First-principles data

| Crystal | System | Theory | O–H–Hf bond angle [degrees] | H···O distance to the nearest acceptor that the O–H bond points toward [Å] | Donor–acceptor distance d(O···O) for the closest acceptor faced by O–H [Å] | ∠O–H···O (nearest acceptor faced by O–H) [degrees] |
|---|---|---|---|---|---|---|
| m-hafnium oxide | complex of substitutional Sn on the Hf site and a H interstitial, charge +1, C1 symmetry, atom: the defect's H, with 1 O and 1 Hf as neighbours | r2SCAN meta-GGA | 67 | 1.98 | 2.63 | 122 |